TaMo (C2/m), (100) surface, 7.9 Å film; MS0 (remark: doubtful); near-Fermi-level density of states (DOS, window half-width ≈ 0.2 eV): 0.704 states/eV per atom